Computed values

cubic Ti3InN (Pm-3m), (111) biaxial strain, ε = -2.4% by HSE06 → calculated energy band gap 0.00 eV
monoclinic AuCl3 (P21/c), at 1.5 gigapascals by B1WC → calculated energy band gap 2.24 eV
monoclinic MgCdHg4S6 (Cm) by revM11 → calculated energy band gap 5.91 eV
monoclinic MgIn2Se2Te2 (C2), (001) biaxial strain, ε = -3.6% by HSE06 → calculated energy band gap 1.72 eV
Ca2OPo (P4/nmm) by r2SCAN → calculated energy band gap 2.15 eV
trigonal RuAgF6 (P-31c), at 20 gigapascals by HSE06 → calculated energy band gap 1.64 eV
monoclinic HfNb2MoC4 (C2/m), under uniaxial strain of +1.5% in the [001] direction by M06-SX → calculated energy band gap 0.00 eV
monoclinic ordered Sn0.5Si3.5C (Cm), (001) biaxial strain, ε = +1.6% by HSE06 (remark: doubtful) → calculated energy band gap 0.35 eV
Sr2CaBr6 (C2/m), -1.5% uniaxial strain along [001] by HSE06+D3 → calculated energy band gap 5.44 eV
rhombohedral MgCdC2N4 (R-3m) by DD-r²SCANH → calculated energy band gap 5.37 eV
monoclinic TaVCo2 (P21/m) by LDA → calculated energy band gap 0.00 eV
CuBiTe3 (Cmc21) by HSE06 → calculated energy band gap 0.74 eV
monoclinic C3H5AuClN (P21/m), at 1 gigapascals by r²SCANh → calculated energy band gap 4.21 eV
Y2Zr2S7 (Fd-3m) by PBEsol → calculated energy band gap 0.60 eV
rhombohedral HgCdSeTe (R3m), using the HgZnSeTe cell parameters by HSEsol → calculated energy band gap 0.17 eV
rhombohedral Rb3K2LiSb2 (R-3m) by evGW0@r²SCAN → calculated energy band gap 1.67 eV
Ru3Mo3Ni2 (P4mm) by r2SCAN → calculated energy band gap 0.00 eV
tetragonal VSn2O6 (P42/mnm) by HSE06 (remark: not the ground state) → calculated energy band gap 2.99 eV
Hg3ZnSTe3 (R3m), +5.4% shear strain between [11-20] and [0001] by r²SCANh (remark: doubtful: the cell may not be fully relaxed) → calculated energy band gap 0.58 eV
monoclinic Sn4HfZr3S12 (Pm) by B1WC → calculated energy band gap 1.89 eV
TiCrN (P4/nmm) by PBEsol+DMFT → calculated energy band gap 0.00 eV
orthorhombic TaAsS (Immm) by vdW-DF3-opt1 → calculated energy band gap 0.00 eV
MoMnCu6 (P-6m2), on the lattice of MoMnCo6 by N12 → calculated energy band gap 0.00 eV
rhombohedral In3Ga2AsSb4 (R3m), (0001)-plane biaxial strain: +1%, cell clamped out of plane by WC → calculated energy band gap 0.00 eV
rhombohedral LiRuC2O6 (R-3) by HSE06 → calculated energy band gap 2.17 eV
orthorhombic Zr3TaAu8 (Immm), using the TaNb3Au8 cell parameters by HSE06 → calculated energy band gap 0.00 eV
tetragonal Ru2CuAl4 (I4/mmm) by HSE06 → calculated energy band gap 0.00 eV
triclinic Zn4Cd6SeSTe8 (P1), (001) biaxial strain, ε = +1% by sX-LDA → calculated energy band gap 1.32 eV
tetragonal Ir5CuAl4 (P4/mmm) by HSE06 → calculated energy band gap 0.00 eV
GeAs2Te4 (R-3m), +0.5% biaxial strain in the (0001) plane by HLE17 → calculated energy band gap 0.44 eV
rhombohedral LaCuO3, under uniaxial strain of -1% in the [0001] direction by PBEsol+D3(BJ) → calculated energy band gap 0.00 eV
tetragonal Mg3CdN2O (P4/mmm) by rVV10 → calculated energy band gap 0.00 eV